According to DFT (r2SCAN), an O atom (bonded to 2 In and 2 Zn; 3.32 Å from the defect) at an O vacancy holding one H (charge -1; as H on metal; the missing O was bonded to 1 In, 1 Ga and 1 Zn; nearest metals Ga at 1.4 Å, In at 1.8 Å, Zn at 2.2 Å, In at 3.2 Å and Zn at 3.3 Å) in a-InGaZnO (In:Ga:Zn = 4:2:3) (remark: not checked against measurements; a learned potential made the glass; it may ionize in a larger cell; metals trap two of the electrons, and in HSE06 such forms are almost never as stable as charge +1; without the cell's charged background, about 0.2 eV higher per unit of positive charge; with the core hole its sign may differ) has an initial-state O 1s core-level binding energy shift relative to the O average in the defect-free film of 0.24 eV and an O 1s binding energy shift in the initial-state approximation, relative to the same atom without the defect of 0.09 eV.